{"compound": "Mg3Cd5C4", "space_group": "P-43m, No. 215", "method": "LDA", "remark": "doubtful: the cell and its end members may not have kept one structure", "energy of mixing from Mg2C and Cd2C in the Fm-3m structure [meV/atom]": -41.13}
{"compound": "MgCd7C4", "space_group": "P-43m, No. 215", "method": "PBEsol", "remark": "doubtful: the cell and its end members may not have kept one structure", "energy of mixing from Mg2C and Cd2C in the Fm-3m structure [meV/atom]": -8.688}